First-principles data

* La2Pd4BiSb3 (P-4m2), Au_Pd center (site 2 of 3), sublattice concentration 1/16: r2SCAN density of states within about 0.4 eV of the Fermi level 0.401 states/eV per atom